Calculated properties

According to r2SCAN, Cu21Si2Ge in Immm has a volume of 12 Å³/atom.
According to LDA, a neutral P vacancy in CaMnNiP2 in I-4m2 (25-atom cell) has a density of states within about 0.4 eV of the Fermi level of 0.609 states/eV per atom, a spin polarisation near the Fermi level of -1.48 %, a net spin moment of the cell of 5.228 μB and a largest spin moment on one atom of 3.152 μB.